First-principles data

Crystal, Symmetry, Case, Theory, Remark, γ_surf [J m⁻²]
(11-20) Ba2SrZn2Ga2 surface, "R-3m, No. 166", 4.5 Å film, DFT-HSE06, doubtful: it includes the strain energy of another functional's geometry, 0.53